DFT results

According to r2SCAN+D3(BJ), a freestanding sheet of BiSbTe<sub>3</sub> (No. 11) (layer number N = 1) has an ionization energy of 5.31 eV.

According to rev-vdW-DF2, a film with its surfaces parallel to the (001) planes of intermetallic BaSnBi<sub>2</sub> (about 9 Å thick, orientation given in the ordered crystal's axes, with phosphorus in place of the outermost bismuth) (remark: doubtful: the cells may differ in a second way, such as a distortion that only some of them made, so their differences needn't come from the stated change) has a work function of 3.86 eV.

According to r2SCAN+SOC, intermetallic V<sub>2</sub>RhPd<sub>2</sub> (No. 139) has a density of states within about 0.2 eV of the Fermi level of 0.695 states/eV per atom.

According to BEEF-vdW, In substituting for Pb (InPb) in PbSnS<sub>2</sub> (lead tin sulfide) (No. 14) (on 1 of 8 sublattice sites) has a substitution energy of 0.76 eV.

According to HSE, Si substituting for Bi (SiBi) in intermetallic LaYBi<sub>2</sub> (No. 166) (on 1 of 14 sublattice sites) has a substitution energy of 1.52 eV.

According to PBEsol+DMFT, TaPdNiTe<sub>3</sub> (tantalum palladium nickel telluride) (No. 11) has a largest lasting moment of a d shell in the paramagnet of 0.046 μB, a largest instantaneous moment of a d shell of 0.978 μB and a mass enhancement of the quasiparticles of 1.089.

According to DFT-LDA, a neutral Cu vacancy (VCu) (site 2 of 3) in Ca<sub>2</sub>Cu<sub>4</sub>ZnGe<sub>3</sub> (calcium copper zinc germanide) (No. 115) (30-atom simulation cell, with respect to the elemental phases) (remark: doubtful: it includes the strain energy of another functional's geometry) has a formation energy of 1.02 eV.

According to DFT-LDA, Ag<sub>2</sub>CdPbTe<sub>4</sub> (silver cadmium lead telluride) (No. 42) has a density of states within about 0.4 eV of the Fermi level of 0.398 states/eV per atom.

According to r²SCAN, P substituting for Se (PSe) (5-fold site) in CaY<sub>2</sub>Se<sub>4</sub> (calcium yttrium selenide) (No. 10) (on 1 of 16 sublattice sites) has a lattice constant a of 7.047 Å, a lattice constant b of 4.133 Å, a lattice constant c of 7.173 Å, a mean distance from the doped site to its 5 nearest neighbours of 2.901 Å and a change in volume per atom of -0.222 %.

According to MACE-MPA-0 (machine-learned potential), intermetallic TiNb<sub>2</sub>Ga<sub>4</sub> (No. 139) has a formation energy of -0.26 eV per atom.

According to GGA-PBEsol, Ge substituting for Se in zinc-blende MgSe (F-43m) (1 in 27) has a net spin moment of the cell of 2 μB and a largest spin moment on one atom of 0.693 μB.

At the HSE level, the (110) surface of TiNbVIr (F-43m) (10.9 Å film) shows a calculated band gap of 0.00 eV.

At the DFT-LDA level, the (010) surface of HgGeSe (P21/m) (4.0 Å film) (remark: doubtful: it includes the strain energy of another functional's geometry) shows a surface energy of 0.36 J/m².

According to HISS, SnHgS<sub>2</sub> (tin mercury sulfide) (No. 2) has a calculated band gap of 0.00 eV.

According to AM05, a neutral Ca vacancy (VCa) in intermetallic Ca<sub>2</sub>Au<sub>4</sub>Ga<sub>3</sub>Sn (No. 115) (30-atom simulation cell, with respect to the elemental phases) (remark: doubtful: it includes the strain energy of another functional's geometry) has a formation energy of 3.57 eV.

According to r²SCAN, intermetallic CaMgNi<sub>2</sub>In<sub>4</sub> (No. 38) has a volume of 20.2 Å³ per atom.

At the DFT-LDA level, Cs2KRbIn4O4 (P1) shows a formation energy of -1.36 eV per atom.

At the HSE level, a (001) slab of MgZnTe<sub>2</sub> (magnesium zinc telluride) (No. 62) (11.5 Å slab) shows a surface energy of 0.31 J/m².

At the GGA-PBEsol level, a (100) slab of Ga<sub>4</sub>AlAs<sub>5</sub> (gallium aluminum arsenide) (No. 82) (4.5 Å slab) (remark: doubtful) shows a work function of 4.67 eV.

According to HSE, a (010) slab of Sn<sub>2</sub>Se<sub>3</sub> (tin selenide) (No. 62) (4.0 Å slab) has an ionization energy of 6.24 eV.

At the HSE level, the (11-20) surface of Ti4GaC2Se (P-6m2) (4.7 Å film) shows a density of states within about 0.2 eV of the Fermi level of 0.432 states/eV per atom.

According to HSE06+D3(BJ), a neutral Sb-on-Te antisite (3-fold site) in BiSb2Te4 (R-3m) (28-atom cell) (remark: doubtful) has a density of states within about 0.4 eV of the Fermi level of 0.357 states/eV per atom.

According to rVV10, Si substituting for In (SiIn) (site 1 of 4) in In<sub>4</sub>Te<sub>2</sub>SeS (No. 160) (on 1 of 16 sublattice sites) has a substitution energy of 1.34 eV.

At the PET-OMAD-S (machine-learned potential) level, MgY<sub>2</sub>S<sub>3</sub> (magnesium yttrium sulfide) (No. 164) shows a bulk modulus of 88 GPa.

According to HSE, a (101) slab of intermetallic Fe<sub>2</sub>PtPdNi<sub>2</sub> (No. 123) (10.2 Å slab) has a density of states within about 0.2 eV of the Fermi level of 0.412 states/eV per atom, a spin polarisation near the Fermi level of -36.31 % and a largest spin moment on one atom of 3.522 μB.

According to MVS, Cs<sub>2</sub>AuCdO (cesium gold cadmium oxide) (No. 11) has a density of states within about 0.2 eV of the Fermi level of 0.190 states/eV per atom.

According to MACE-MPA-0 (machine-learned potential), a neutral Sc vacancy (VSc) in Sc<sub>2</sub>SeS (No. 194) (32-atom simulation cell, with respect to the elemental phases) has a formation energy of 1.18 eV.

According to r²SCAN, a (001) slab of intermetallic Rh<sub>4</sub>Pd (No. 71) (13.5 Å slab) has a density of states within about 0.2 eV of the Fermi level of 1.641 states/eV per atom.

At the r²SCAN level, a neutral Al-on-As antisite (site 1 of 7) in InGa4Al2As7 (R3m) (42-atom cell) shows a mean outward shift of the defect site's first shell of neighbours of 0.015 Å and a largest shift of a host atom of 0.068 Å.

At the MACE-MPA-0 (machine-learned potential) level, a neutral O interstitial (O<sub>i</sub>) in intermetallic PtCu<sub>8</sub> (No. 139) (27-atom simulation cell, with respect to the elemental phases) shows a formation energy of 0.00 eV.

At the r2SCAN+D3(BJ)-ATM level, Cs<sub>3</sub>CdCl<sub>5</sub> (cesium cadmium chloride) (No. 140) shows a calculated widest gap near the Fermi level of 4.180 eV and a calculated gap between filled and empty levels of 4.180 eV.

At the r²SCAN level, the (001) surface of Fe3N2 (Pnma) (16.5 Å film) shows a surface energy of 1.73 J/m².